According to transition-state theory on ωB97M-V//r2SCAN+rVV10, the reaction [C4H12NSi]* + Ru(C6H6)(chd) → [C4H12NSi]Ru(C6H6)* + chd (Ru(C6H6)(chd) = (benzene)(1,3-cyclohexadiene)ruthenium) at a full inhibitor layer of bis(dimethylamino)dimethylsilane (bound by SiMe2(NMe2)2 + H* → SiC4H12N* + C2H7N; 2.1 per nm²), less one molecule per cell, on amorphous SiO2 with 4.1 OH/nm² (A = 1.45 nm², P = 10 Pa) (remark: not checked against measurements; a spectator ligand has slipped on or left its metal; an unconfirmed saddle; one patch of a glass that a learned potential made; the reference layer relaxed to a lower form; the slab has a lower form; with estimated vibrations) has a log10 of the rate constant from the adsorbed state in s⁻¹ at 250 °C of -15.2.